DFT results

According to r2SCAN+U, Rb2CrF5 (Pnma) has an upper limit of the phonon spectrum of 602 cm-1, a frequency of the uppermost LO branch as q → 0 of 602 cm-1, a DOS-weighted average phonon frequency ωav of 238 cm-1, a Debye temperature from the mean phonon frequency of 456 K, a largest phonon band gap of 111 cm-1 and a vibrational energy at 0 K of 44.2 meV atom⁻¹.